{"formula": "La5Ta2O12", "sg": "C2/m", "xc": "HSE", "density of states within about 0.4 eV of the Fermi level [states/eV per atom]": 0.064}
{"formula": "Sr4Fe3IrSi4", "sg": "P-4m2", "case": "neutral Si vacancy (next to 4 Fe), 24-atom cell", "xc": "GGA-PBEsol", "density of states within about 0.4 eV of the Fermi level [states/eV per atom]": 0.859, "spin polarisation near the Fermi level [%]": -11.78, "largest spin moment on one atom [μB]": 1.436}
{"formula": "tetragonal Mg2Y2AgAu3", "sg": "I4mm, #107", "xc": "r²SCAN", "density of states within about 0.4 eV of the Fermi level [states/eV per atom]": 0.487, "shear modulus (Hill average) [GPa]": 31.08, "Young's modulus (Hill average) [GPa]": 82.46, "energy of mixing from MgYAu2 and MgYAg2 in the P4/mmm structure [meV/atom]": -7.522, "Poisson's ratio (Hill average)": 0.327, "longitudinal speed of sound in a polycrystal [km/s]": 3.596}
{"formula": "orthorhombic Nb4AlC2", "sg": "Cmcm, #63", "xc": "r²SCAN", "density of states within about 0.4 eV of the Fermi level [states/eV per atom]": 0.404}
{"formula": "hexagonal V2WMoS8", "sg": "P-6m2, #187", "case": "point defect Mo_V^{0}, 36-atom simulation cell", "xc": "r2SCAN+D3(BJ)", "density of states within about 0.4 eV of the Fermi level [states/eV per atom]": 0.204, "spin polarisation near the Fermi level [%]": -46.56, "net spin moment of the cell [μB]": 4.426, "largest spin moment on one atom [μB]": 0.952}
{"formula": "tetragonal Sn3Si11", "sg": "I-4m2, #119", "case": "point defect Si_Sn^{0} (site 1 of 2), 28-atom simulation cell", "xc": "GGA-PBEsol", "density of states within about 0.4 eV of the Fermi level [states/eV per atom]": 0.058}
{"formula": "orthorhombic Y4Pd3Cu", "sg": "Pmm2, #25", "case": "point defect V_Y^{0} (next to 1 Cu and 6 Pd), 32-atom simulation cell", "xc": "GGA-PBEsol", "density of states within about 0.4 eV of the Fermi level [states/eV per atom]": 0.681}
{"formula": "orthorhombic TaWSe3Te", "sg": "Imm2, #44", "case": "point defect Se_Te^{0}, 24-atom simulation cell", "xc": "rVV10", "density of states within about 0.4 eV of the Fermi level [states/eV per atom]": 0.475}
{"formula": "hexagonal BaPd6Ge4", "sg": "P-6m2, #187", "case": "point defect Ga_Ge (9-fold site), substituted fraction x = 1/12", "xc": "HSE", "density of states within about 0.4 eV of the Fermi level [states/eV per atom]": 0.327}
{"formula": "orthorhombic SrLaTi2O6", "sg": "Pmn21, #31", "xc": "HSE", "density of states within about 0.4 eV of the Fermi level [states/eV per atom]": 0.245}
{"formula": "trigonal Sc3Rh2PdGa3", "sg": "P31m, #157", "case": "point defect Sc_Ga^{0}, 27-atom simulation cell", "xc": "GGA-PBEsol", "density of states within about 0.4 eV of the Fermi level [states/eV per atom]": 0.647}
{"formula": "SrCuO2", "sg": "Cmcm", "case": "In substituting for Sr, 1 in 8", "xc": "BEEF-vdW", "density of states within about 0.4 eV of the Fermi level [states/eV per atom]": 0.237}